Calculated properties

* Ti$_{2}$Rh$_{8}$Zn$_{3}$InGa$_{2}$ [I4/mmm]: PBEsol reflectance at 589 nm 55.35 %, refractive index at 589 nm 4.301, extinction coefficient at 589 nm 3.229, refractive index at 193 nm 1.551, extinction coefficient at 193 nm 1.777
* Pd$_{2}$SnS$_{6}$ [C2/m]: rev-vdW-DF2 reflectance at 589 nm 56.60 %, refractive index at 589 nm 3.719, extinction coefficient at 589 nm 3.465, refractive index at 193 nm 1.710, extinction coefficient at 193 nm 1.447
* hexagonal NbB$_{2}$, +1.5% shear deformation between [11$\bar{2}$0] and [0001]: PBEsol reflectance at 589 nm 68.82 %, refractive index at 589 nm 2.021, extinction coefficient at 589 nm 4.100, refractive index at 193 nm 2.458, extinction coefficient at 193 nm 2.049
* TiWNi$_{2}$Si$_{2}$ [P2$_{1}$/m]: MS0 reflectance at 589 nm 51.38 %, refractive index at 589 nm 3.608, extinction coefficient at 589 nm 2.907, refractive index at 193 nm 1.994, extinction coefficient at 193 nm 2.018
* Hf$_{4}$AlC$_{2}$As [P$\bar{6}$m2]: PBEsol reflectance at 589 nm 45.04 %, refractive index at 589 nm 2.949, extinction coefficient at 589 nm 2.422, refractive index at 193 nm 2.019, extinction coefficient at 193 nm 2.054
* Hf$_{6}$Ga$_{2}$C [P4/mmm]: PBEsol reflectance at 589 nm 49.81 %, refractive index at 589 nm 3.810, refractive index at 193 nm 1.371, extinction coefficient at 193 nm 2.267
* PtSbS [P2$_{1}$3], pressurized to 6 GPa: LAK reflectance at 589 nm 32.65 %, extinction coefficient at 193 nm 2.013
* PdZrF$_{6}$ [R$\bar{3}$], pressurized to 1.5 GPa: PBEsol reflectance at 589 nm 4.051 %, refractive index at 589 nm 1.504, extinction coefficient at 589 nm 0.010, refractive index at 193 nm 1.519, extinction coefficient at 193 nm 0.150
* rock-salt HgO [Fm-3m], started as I4/mmm: MS-PBEl reflectance at 589 nm 29.89 %, refractive index at 589 nm 2.812, extinction coefficient at 589 nm 1.230, refractive index at 193 nm 1.166, extinction coefficient at 193 nm 1.363; vs lab value: HgO (montroydite, Pnma): refractive index 2.5 (at 589 nm)
* NbRh8 [I4/mmm]: r2SCAN reflectance at 589 nm 67.80 %, refractive index at 589 nm 3.423, extinction coefficient at 589 nm 4.792, refractive index at 193 nm 0.702, extinction coefficient at 193 nm 2.247
* AgCuO$_{2}$ [P2$_{1}$/c]: PBEsol reflectance at 589 nm 50.90 %, refractive index at 589 nm 2.273, extinction coefficient at 589 nm 2.793, refractive index at 193 nm 1.536, extinction coefficient at 193 nm 1.131
* SrCoHgGa$_{2}$ [P4/mmm]: TM reflectance at 589 nm 56.20 %, extinction coefficient at 589 nm 3.376, refractive index at 193 nm 0.932, extinction coefficient at 193 nm 1.895
* Fe$_{5}$Al$_{3}$ [Cmmm], uniaxial [001] strain of +1.5%: PBEsol (remark: doubtful) reflectance at 589 nm 57.92 %, extinction coefficient at 589 nm 3.586, extinction coefficient at 193 nm 1.978
* Hf$_{2}$MnNi$_{2}$ [Immm]: PBEsol reflectance at 589 nm 60.02 %, refractive index at 589 nm 3.283, extinction coefficient at 589 nm 3.808, refractive index at 193 nm 1.330, extinction coefficient at 193 nm 2.054
* Zr$_{2}$WSi$_{2}$ [P4/mbm], +0.8% equibiaxial strain in (001): r2SCAN reflectance at 589 nm 51.55 %, refractive index at 589 nm 3.596, extinction coefficient at 589 nm 2.927, refractive index at 193 nm 2.371, extinction coefficient at 193 nm 2.281
* Y$_{2}$Zn$_{17}$ [R$\bar{3}$m], -1.2% equibiaxial strain in (0001): r2SCAN reflectance at 589 nm 57.31 %, refractive index at 589 nm 3.756, extinction coefficient at 589 nm 3.546, refractive index at 193 nm 0.515, extinction coefficient at 193 nm 2.232
* corundum-type V2O3 [R-3c], +1% biaxial strain in the (11-20) plane, other dimensions held: r2SCAN reflectance at 589 nm 12.12 %, refractive index at 589 nm 1.805, extinction coefficient at 589 nm 0.589, refractive index at 193 nm 2.684, extinction coefficient at 193 nm 1.247
* TaAs$_{2}$ [C2/m], +1.5% shear deformation between [010] and [001]: PBEsol reflectance at 589 nm 49.01 %, refractive index at 589 nm 4.839, extinction coefficient at 589 nm 1.966, refractive index at 193 nm 1.716, extinction coefficient at 193 nm 2.717
* HgS [P63/mmc]: LDA reflectance at 589 nm 28.67 %, refractive index at 589 nm 2.957, extinction coefficient at 589 nm 0.960, refractive index at 193 nm 1.729, extinction coefficient at 193 nm 1.776; vs lab value: HgS (cinnabar): refractive index 2.905 (at 589 nm, birefringent crystal)
* TiSn$_{3}$SSe$_{7}$ [Pm], -2.4% biaxial strain in (001), no Poisson relaxation: MGGAC (remark: doubtful: so small a gap may close between the k-points) reflectance at 589 nm 29.11 %, refractive index at 589 nm 3.150, extinction coefficient at 589 nm 0.743, refractive index at 193 nm 2.308, extinction coefficient at 193 nm 2.312
* Ta$_{2}$Ir$_{3}$Co$_{3}$ [Pm], in the unit cell of Mo$_{2}$Ir$_{3}$Co$_{3}$: PBEsol reflectance at 589 nm 57.98 %, refractive index at 589 nm 4.850, extinction coefficient at 589 nm 3.456, refractive index at 193 nm 1.378, extinction coefficient at 193 nm 2.562
* TiIrSi [Pnma], pressurized to 5 GPa: r2SCAN reflectance at 589 nm 51.39 %, refractive index at 589 nm 3.638, extinction coefficient at 589 nm 2.902, refractive index at 193 nm 1.943, extinction coefficient at 193 nm 2.174
* Mg4HfAg5 [P4/mmm]: r2SCAN reflectance at 589 nm 57.56 %, refractive index at 589 nm 2.463, extinction coefficient at 589 nm 3.350, refractive index at 193 nm 0.895, extinction coefficient at 193 nm 1.483
* CaCu$_{4}$SbAs [Cmmm], pressurized to 3 GPa: r2SCAN reflectance at 589 nm 51.82 %, refractive index at 589 nm 3.646, extinction coefficient at 589 nm 2.947, refractive index at 193 nm 1.581, extinction coefficient at 193 nm 1.954